Simulation summary

In-Ga-Zn oxide (amorphous, 1:3:2 metal atomic ratio), O atom (bonded to 1 Ga and 2 Zn; 3.44 Å from the defect) at an O vacancy with one H 3.6 Å away (charge -1; as H on metal; the missing O was bonded to 1 Ga and 3 Zn; the metals nearest to the vacant site are Zn at 1.2 Å, Ga at 1.6 Å, Zn at 2.4 Å, Ga at 3.0 Å and Ga at 3.5 Å) by HSE06 on r2SCAN geometries (remark: such values missed their lab check; a learned potential made the glass; metals trap two of the electrons, and in HSE06 such forms are almost never as stable as charge +1) → electric quadrupole coupling constant C_Q of the O-17 nucleus 5.43 MHz